DFT results

monoclinic ordered In₀.₅Ga₀.₂₅Al₀.₂₅Sb (space group Pm, monoclinic) by PBE => Sb–neighbour distance averaged over the 4 closest atoms 2.786 Å
monoclinic ordered GaP₀.₅Sb₀.₅ (space group Cm, monoclinic) by PBEsol => Sb–neighbour distance averaged over the 4 closest atoms 2.593 Å